First-principles data

Ti3Ru3AsP2 (P-62m), (10-11) surface
functional: r²SCAN+rVV10
work function: 3.99 eV

Mn2La2KO7 (I4/mmm, tetragonal)
functional: DFT (r2SCAN)
width of the hyperbolic range of photon energy: 0.00 eV
chroma C*: 5
lightness L*: 53
redness a*: 1
yellowness b*: 5
share of sunlight that a flat surface absorbs: 75 %

ordered Hg0.25Cd0.75Sb0.75As0.5P0.75 (P2_1, monoclinic)
functional: hybrid DFT (HSE06)
formation energy: -0.07 eV per atom

PtSeS (R3m), (01-18) surface
functional: r²SCAN+D4
remark: may be polar
surface energy: 0.75 J/m²

CoTa4Si (P4/nbm, tetragonal)
functional: DFT (r2SCAN)
bulk modulus: 222 GPa

PrEu2TaO6 (P21/c)
functional: hybrid HSE06, Reuss's bound at 300 K
Reuss bulk modulus at 300 K by HSE06: 133.0 GPa

IrNiNb (Pnma, orthorhombic)
functional: DFT (r2SCAN)
bulk modulus: 251 GPa

DyTaB4 (P6/mmm)
functional: DFT (r2SCAN)
volume: 10.3 Å³ per atom